## BiSnLi8Ba4As6 (I-42m)
PET-OMat-S (machine-learned potential) results
lowest optical phonon at the zone centre (negative if imaginary): -83.97 cm⁻¹

## Mo3S4Se2 (Cm)
PET-MAD-S 1.6+D3(BJ) (machine-learned potential) results
lowest optical phonon at the zone centre (negative if imaginary): 110.5 cm⁻¹

## SnCd2HgS4 (Cmmm)
PET-MAD-S 1.6 (machine-learned potential) results
lowest optical phonon at the zone centre (negative if imaginary): 50.96 cm⁻¹

## CdMgLi2N2 (R3m)
PET-OMat-S (machine-learned potential) results
lowest optical phonon at the zone centre (negative if imaginary): 156.7 cm⁻¹

## Mg3AuAg2 (P4/mmm)
EAM (force field) results
lowest optical phonon at the zone centre (negative if imaginary): 79.27 cm⁻¹

## CO2 (carbon dioxide) (P42/mnm), at 0.5 GPa
HSE06+D3 results
lowest optical phonon at the zone centre (negative if imaginary): 97.33 cm⁻¹

## PbCaK2Cl6 (Fm-3m)
MACE-MPA-0 (machine-learned potential) results
lowest optical phonon at the zone centre (negative if imaginary): -63.02 cm⁻¹

## Zn2BaO3 (Cmmm)
PET-OMat-S (machine-learned potential) results
lowest optical phonon at the zone centre (negative if imaginary): 31.10 cm⁻¹